Simulation summary

r2SCAN+rVV10 predicts that the band of the Si-O stretch of OH bonded to Si (mixed with the motion of the slab's own bonds; bend of OH bonded to Si; the higher in wavenumber of 2 such; one mode per cell) on α-cristobalite SiO2(101) surface with 4.9 single silanol groups per nm² (1.6 nm² supercell) (remark: such values missed their lab check in r2SCAN+rVV10) has a harmonic normal-mode frequency of 953 1/cm.

RPBE at r2SCAN's lattice predicts that hydrogen at an interstitial site in Si (charge -1, C3v symmetry, local vibrational mode: the highest of 2, mainly a stretch of Si-H) (remark: may depend on the cell's size and k-points; rough, as the stretch pulls hard on its neighbours) has a mode frequency (harmonic) of 987 1/cm.

ωB97X-D3(BJ) predicts that gaseous YH2 (name: yttrium dihydride) has a harmonic wavenumber of normal mode 1 of 3 in order of increasing frequency of 482 1/cm, a harmonic wavenumber of normal mode 2 of 3 in order of increasing frequency of 1454 1/cm and a harmonic wavenumber of normal mode 3 of 3 in order of increasing frequency of 1516 1/cm.

PBEsol at r2SCAN's lattice predicts that N on C's site next to interstitial O in 4H-SiC (space group P63mc) (4H polytype, charge +1, Cs symmetry, local vibrational mode: the 2nd highest of 2, in a phonon gap) (remark: its lab check passed, but had no case like this) has a mode frequency (harmonic) of 713 1/cm.

r2SCAN+rVV10 predicts that the band of the in-plane vibration of H bonded to three Ru (the lower in wavenumber of 2 such; one mode per cell) at the reacting site before the step NMe2* + H* → HNMe2 (earlier: HNMe2 dissociates at a bond to H) on clean Ru(0001) (1.0 nm² supercell) (remark: such values missed their lab check in r2SCAN+rVV10) has a harmonic normal-mode frequency of 783 1/cm and an ω_harm (D in place of H) of 554 1/cm.

rev-vdW-DF2 predicts that the band of the Hf-N stretch of N bonded to two C and Hf (mixed with the torsion of CH3 bonded to N; one mode per cell) at the reacting site after the step N-H* + HfCp(NMe2)3 → N-Hf(C5H5)(NMe2)2* + HNMe2 on (0001) surface of β-Si3N4 bearing 6.0 NH2 and 6.0 NH per square nanometer (1.5 nm² supercell) (remark: such values missed their lab check in r2SCAN+rVV10; the product may have lower forms; less sure, as it couples to atoms that were held) has a harmonic normal-mode frequency of 303 1/cm.

GGA-PBEsol gives the band of the bend of OH bonded to two Hf (the lower in wavenumber of 2 such; 2 modes per cell) at the reacting site before the step O-H* + WF6 → O-WF5* + HF on hydroxylated monoclinic HfO2(-111) with terminal and bridging OH densities of 2.3 and 2.3 nm⁻² respectively (1.3 nm² supercell) (remark: such values missed their lab check in r2SCAN+rVV10) a mean harmonic wavenumber weighted by IR intensity of 1015 1/cm.

RPBE at r2SCAN's lattice gives a substitutional carbon impurity at the oxygen site in HfZrO4 (space group Pc) (polar orthorhombic phase, Hf and Zr in alternate (001) planes, charge +2, at a 4-fold site of O, C1 symmetry, local vibrational mode: the 2nd highest of 2, an asymmetric O-C-Zr stretch) (remark: its lab check passed, but had no case like this) a mode frequency (harmonic) of 832 1/cm.